Simulation summary

HfSeTe (P-3m1, #164), atomically thin sheet, 5 layers | r2SCAN+rVV10 | ionization potential (IP) 4.93 eV
CuClI (P-1, #2) | SevenNet-0 (machine-learned potential) | compression modulus 8 GPa
Ba4BiI5(100) surface (Immm, #71), 10.3 Å film | BEEF-vdW | CBM depth below vacuum 2.79 eV
Mn3Al4 (I4/mmm, #139), Cu-for-Mn substitution (8-fold site), 1 in 15 | DFT (r2SCAN) (remark: doubtful: the cells may be in different spin or electronic states, so their differences needn't come from the stated change) | substitution energy E_sub 1.31 eV
TaCu2 (P6/mmm), (11-20) surface, 10.5 Å film | vdW-DF3-opt1 | work function φ 5.22 eV
Na2MnTeO6 (R3, #146), Se-for-O substitution (3-fold site), 1 in 24 | DD-r2SCANH | theoretical width of the largest electronic gap close to EF 3.327 eV | theoretical E_LUMO − E_HOMO 3.327 eV | net magnetic moment of the simulation cell (spin only) 12 μ_B | largest atomic spin magnetic moment 2.917 μ_B
Pd5AuAl6 (P2/m) | DFT (PBEsol) | θD from elastic constants 343.3 K
Ba3OsRu2Rh3P6 (F222, #22) | DFT (PBEsol) | formation energy per atom -1.00 eV atom⁻¹
Co2AuSn (Pmmm), under +1% of biaxial strain in the (100) plane ({110} on the underlying tetragonal axes) | DFT (r2SCAN) | average DOS within approximately ±0.4 eV of the Fermi level 0.810 states/eV per atom | spin polarisation of the electronic states near the Fermi level -54.40 % | largest atomic spin magnetic moment 1.589 μ_B
α-gallium sesquioxide, Se-for-Ga substitution, 1 in 16 | DFT (r2SCAN) | net magnetic moment of the simulation cell (spin only) 1 μ_B | largest atomic spin magnetic moment 0.312 μ_B
CoGa2 (Cmcm, #63) | DFT (r2SCAN) | cell length a 3.719 Å | lattice parameter b 12.57 Å | lattice parameter c 10.36 Å | ρ_calc 8.168 g/cm^3 | average nearest-neighbor distance 2.434 Å | separation of the closest pair of atoms 2.351 Å
RuCo3Cu (R3m, #160) | PBEsol+DMFT | theoretical band gap 0.00 eV
Ba2Au3Si (Pmm2), Ga substituting for Au (next to 2 Si), 1 in 12 | DFT (r2SCAN) | cell length a 4.634 Å | lattice parameter b 4.506 Å | lattice parameter c 8.024 Å | mean distance between the dopant and its 2 nearest neighbours 2.446 Å | ΔV/V (per-atom volumes) 0.095 %
AlB2N2P (I-4m2, #119) | optB88-vdW | isotropic shear modulus μ (Hill approximation) 164.3 GPa | modulus of elasticity (Hill average) 390.1 GPa | single-crystal elastic constant C11 460.5 GPa | single-crystal elastic constant C12 27.23 GPa
CuGa2Te4 (I-42m, #121), neutral Ga on the Te site, 35-atom cell | hybrid DFT (HSE06) | average DOS within approximately ±0.4 eV of the Fermi level 0.309 states/eV per atom
Sc2InGaO6 (R-3) | AM05 | mean atomic volume 12.3 Å³ per atom
Y3Cu4Zn2(110) surface (C2/m, #12), 15.5 Å film | HISS | theoretical band gap 0.00 eV
ScTi3 (P6_3/mmc, #194) | vdW-DF3-opt1 | average DOS within approximately ±0.4 eV of the Fermi level 1.302 states/eV per atom
MgSiO3 post-perovskite (Cmcm), Se substituting for Si, 25% Se | mTASK | theoretical width of the largest electronic gap close to EF 2.603 eV | theoretical E_LUMO − E_HOMO 2.603 eV; vs experiment: undoped MgSiO3 (enstatite, Pbca): band gap = 8.8 eV (300 K, normal-incidence specular reflectance)
Sr4RhAg2, (110) film, about 13 Å thick (on the ordered crystal's own axes), with Na for the outermost Sr | DFT (r2SCAN) | average DOS within approximately ±0.2 eV of the Fermi level 0.585 states/eV per atom
Sb2SeTe2, neutral Te on the Se site in a sheet, 20-atom cell | hybrid DFT (HSE06) | theoretical width of the largest electronic gap close to EF 0.985 eV | theoretical E_LUMO − E_HOMO 0.985 eV
Zr2TiIr2RhIn3 (Amm2, #38) | hybrid DFT (HSE06) | ΔH_mix relative to Zr3Ir2RhIn3 (P-62m) and Ti3Ir2RhIn3 (P-62m) 13.70 meV atom⁻¹
In5AlSb6 (P3m1, #156), S-for-Sb substitution (site 4 of 6), 1 in 18 | DFT (LDA) (remark: doubtful: it includes the strain energy of another functional's geometry) | substitution energy E_sub -0.09 eV
TaNbSbO7F (Amm2, #38) | SevenNet-0+D3(BJ) (machine-learned potential) | highest Gamma-point phonon wavenumber of the calculated cell 819.9 cm⁻¹